Computed values

Q: What does HSE12s give for CdBeSe2 (100) (Pna2_1) (film 13.5 angstroms in thickness)?
A: The computed bandgap energy is 2.9 eV.

Task: estimate the MS-PBEl result for ordered MgIn0.8Al0.2 (110) (P4/mmm) (film 6.8 angstroms in thickness).
Answer: computed bandgap energy 0.0 eV

Q: What does DFT (r2SCAN) give for the (0001) surface of VCo2Ni (R-3m) (17.9 Å film) (remark: doubtful)?
A: The computed bandgap energy is 0.0 eV.

Task: estimate the HISS result for Cd2CuP2O8 (P-1).
Answer: computed bandgap energy 5.0 eV

Q: What does hybrid DFT (HSE06) give for the (100) surface of Sn5As4P (I4/mmm) (8.0 Å film)?
A: The computed bandgap energy is 0.0 eV.

Q: What does DFT-PBEsol give for Bi2Sr5O2 (P4/mmm)?
A: The computed bandgap energy is 0.5 eV.

Task: estimate the hybrid DFT (HSE06) result for PtCaBa (100) (P4/nmm) (film 7.1 angstroms in thickness).
Answer: computed bandgap energy 0.0 eV

Task: estimate the hybrid DFT (HSE06) result for Sn2Pd3Mg2 (R3m).
Answer: computed bandgap energy 0.0 eV

Q: What does DFT (r2SCAN) give for ZrRb2Cl2I4 (001) (C2/m) (film 19.2 angstroms in thickness)?
A: The computed bandgap energy is 2.3 eV.

Q: What does rVV10 give for ZrTa2MoS8 (Pmm2)?
A: The computed bandgap energy is 0.0 eV.

Task: estimate the DFT (r2SCAN) result for a two-dimensional crystal of Nb3Se2 (I4/mmm) (number of layers: 2).
Answer: computed bandgap energy 0.0 eV

Q: What does r2SCAN+rVV10 give for CrNaF6 (001) (Fm-3m) (film 8.1 angstroms in thickness)?
A: The computed bandgap energy is 0.6 eV.

Task: estimate the hybrid DFT (HSE06) result for Pt4La4Sr (I4/m).
Answer: computed bandgap energy 0.0 eV

Q: What does DFT (r2SCAN) give for a slab model of the (100) surface of Ga2La2Mg (film thickness ~8 Å, plane indexed on the ordered lattice, Al replacing the outermost Ga atoms)?
A: The computed bandgap energy is 0.0 eV.

Q: What does hybrid DFT (HSE06) give for Ba2Sr2SnS5 (Cm)?
A: The computed bandgap energy is 2.3 eV.

Q: What does vdW-DF give for ScY4La4 (I4/mmm)?
A: The computed bandgap energy is 0.0 eV.